compound, space group, case, method, remark, ¹¹⁵In nuclear quadrupole coupling constant [MHz], local spin population from Voronoi analysis [electrons]
bixbyite indium sesquioxide, -, "silicon–magnesium complex (Si_In–Mg_In), charge +1, spin 1/2, on the In site with 6 O at a mean 2.18 Å and the In site with 6 O at a mean 2.19 Å, about C1 symmetry, nucleus: In with 6 O at 2.12 to 2.29 Å, 2.24 Å from the atom with the most spin", PBEsol on HSE06 geometries, "a lower, rearranged state exists", 138, -0.004
InGaZnO4 (indium gallium zinc oxide), "P2/m, monoclinic", "interstitial nitrogen atom, Ga and Zn ordered in rows, charge 0, spin 1/2, about Cs symmetry, nucleus: In with 5 O at 2.16 to 2.19 Å and 1 N at 2.18 Å, 2.18 Å from the atom with the most spin", DD-PBE0 on HSE06 geometries, -, 125, -0.003
baddeleyite-type hafnium dioxide, -, "nitrogen–indium complex (N_O–In_Hf), charge +1, spin 1/2, on the O site with 3 Hf at a mean 2.08 Å, about C1 symmetry, nucleus: In with 6 O at 2.09 to 2.31 Å, part of the defect, 3.1 Å from the atom with the most spin", r²SCAN on HSE06 geometries, -, 179, 0.000